Computed values

amorphous phase of InGaZnO4 (3 K/ps quench), O atom (bonded to 2 Ga and 2 Zn; 3.98 Å from the defect) at interstitial H (charge -1; as a hydroxyl; nearest metals Ga at 2.3 Å, Ga at 2.5 Å, In at 2.7 Å, In at 2.9 Å and Ga at 2.9 Å) | DFT (r2SCAN) (remark: not checked against measurements; a learned potential made the glass; it may ionize in a larger cell; metals trap two of the electrons, and in HSE06 such forms are almost never as stable as charge +1; includes a lasting rearrangement of the glass; without the cell's charged background, about 0.2 eV higher per unit of positive charge; with the core hole its sign may differ) | initial-state O 1s binding-energy shift (relative to its element's mean in the defect-free film): 0.67 eV | initial-state O 1s binding-energy shift (relative to the same atom without the defect): 0.07 eV